| Compound | Space group | System | Theory | Remark | E(pair) − E(isolated defects) [eV] |
|---|---|---|---|---|---|
| Ca₅H₅BrCl₉ | P1, No. 1 | middle pair | HISS+SOC | doubtful: it includes the strain energy of another functional's geometry | -0.001 |
| NaHg₅S₆ | P1, No. 1 | dopants on nearby sites | DFT (LDA) | doubtful: it includes the strain energy of another functional's geometry | 0.147 |